Calculations on O2 on a clean Zn monolayer on Ir(111) under -4.5% strain with PET-MAD (a learned potential) yield a O2 dissociation barrier of 0.00 eV and a O2 dissociative adsorption energy of -5.79 eV.

With PET-MAD (a learned potential), we obtain for O2 on a monolayer of Pt on Nb(110) at +3.3% strain, bare a O2 dissociation barrier of 0.00 eV and a O2 dissociative adsorption energy of -3.54 eV.

With BEEF-vdW (VASP), we obtain for O2 on 1/4 ML O/Ta(110) a O2 dissociation barrier of 0.00 eV, a O2 dissociative adsorption energy of -8.96 eV and a work function before O2 arrives of 4.74 eV.

Calculations on O2 on 1/4 ML O/Ir(111) with PET-MAD (a learned potential) yield a O2 dissociation barrier of 0.00 eV and a O2 dissociative adsorption energy of -4.69 eV.

Calculations on O2 with 1/4 ML coadsorbed O on a single-layer Ru film on Pt(111) with the mean of r2SCAN and BEEF-vdW yield a O2 dissociation barrier of 0.00 eV and a O2 dissociative adsorption energy of -4.97 eV.

With the mean of r2SCAN and BEEF-vdW, we obtain for O2 on 1/4 ML O/Co(0001) a O2 dissociation barrier of 0.00 eV, a O2 dissociative adsorption energy of -3.14 eV and a work function before O2 arrives of 5.73 eV.

Calculations on O2 on Ti(0001), with oxygen at 3/4 ML with the mean of r2SCAN and BEEF-vdW yield a O2 dissociation barrier of 0.00 eV, a O2 dissociative adsorption energy of -9.38 eV and a work function before O2 arrives of 4.86 eV.

With PET-MAD (a learned potential), we obtain for O2 on O-covered Re(0001) (θO = 1/2 ML) at a strain of -4.9% a O2 dissociation barrier of 0.00 eV and a O2 dissociative adsorption energy of -7.52 eV.

With PET-MAD (a learned potential), we obtain for O2 on a monolayer of Os on Cu(111) at +8% strain, with oxygen at 3/4 ML a O2 dissociation barrier of 0.00 eV and a O2 dissociative adsorption energy of -5.36 eV.

Calculations on O2 on 3/4 ML O/W(110) with r2SCAN (VASP, free layers: 2, layers: 4) yield a O2 dissociation barrier of 0.00 eV, a O2 dissociative adsorption energy of -7.53 eV and a work function before O2 arrives of 5.80 eV.

With HSE06 (VASP), we obtain for O2 on Be(0001), bare a O2 dissociation barrier of 0.32 eV, a O2 dissociative adsorption energy of -8.30 eV and a work function before O2 arrives of 5.54 eV.

Calculations on O2 on O/Pt(111) (3/8 ML O*, remote from the pair) with r2SCAN (our DFT code) yield a O2 dissociation barrier of 0.51 eV, a O2 dissociative adsorption energy of -0.75 eV and a work function before O2 arrives of 6.00 eV.

Calculations on O2 on clean Au(111) under +2% strain with PET-MAD (a learned potential) yield a O2 dissociation barrier of 0.00 eV and a O2 dissociative adsorption energy of -1.84 eV.

Calculations on O2 on O-covered Ru(0001) (θO = 3/4 ML) at a strain of +2% with r2SCAN (our DFT code) yield a O2 dissociation barrier of 0.026 eV, a O2 dissociative adsorption energy of -3.92 eV and a work function before O2 arrives of 6.36 eV.

Calculations on O2 on an Os monolayer on Pd(111) under -4.7% strain with 3/4 ML of preadsorbed O with r2SCAN (VASP) yield a O2 dissociation barrier of 0.54 eV, a O2 dissociative adsorption energy of -3.08 eV and a work function before O2 arrives of 6.25 eV.

Calculations on O2 on pristine V(110) with the mean of r2SCAN and BEEF-vdW yield a O2 dissociation barrier of 0.00 eV, a O2 dissociative adsorption energy of -10.3 eV and a work function before O2 arrives of 4.93 eV.

Calculations on O2 on O-covered Os(0001) (θO = 3/4 ML) at a strain of -2% with the mean of r2SCAN and BEEF-vdW yield a O2 dissociation barrier of 0.88 eV, a O2 dissociative adsorption energy of -1.93 eV and a work function before O2 arrives of 6.22 eV.